DFT results

1. a-InGaZnO₄ (low density, 5.24 g/cc), Ga atom (neighbours O at 1.83, 1.84, 2.00, 2.02 and 2.04 Å; nearest metal Ga at 2.80 Å), defect-free, melt-quenched sample 3: r2SCAN (remark: not checked against measurements; a learned potential made the glass) ΔE_B(Ga 1s, initial state) with respect to the pristine-film Ga average 0.27 eV
2. COOH on the (111) surface of molybdenum: rev-vdW-DF2 net adsorbate charge (Bader partitioning of the electron density) -0.83 e, adsorption-induced work function change at a coverage of one adsorbate per 1.2 nm² -0.17 eV, wavenumber of the stiffest harmonic adsorbate mode 3475 1/cm
3. alpha-quartz SiO₂, oxygen–silicon divacancy (V_O–V_Si), charge +1, spin 1/2, about C1 symmetry, nucleus: Si with 4 O at 1.57 to 1.90 Å, 1.9 Å from the atom with the most spin: r²SCAN on HSE06 geometries (remark: this charge is never the stable one) spin-up minus spin-down electron count in the atom's Voronoi cell -0.005 electrons
4. amorphous In-Zn oxide (In:Zn = 1:3), O atom (bonded to 2 In and 2 Zn; 2.99 Å from the defect) at interstitial H (charge -1; as H on metal; nearest metals Zn at 1.7 Å, Zn at 1.7 Å, Zn at 2.6 Å, Zn at 2.6 Å and Zn at 2.7 Å): r2SCAN (remark: such values missed their lab check; a learned potential made the glass; usually not the lowest form at this charge) ¹⁷O QCC (C_Q) -2.82 MHz, asymmetry parameter η of the electric field gradient tensor 0.83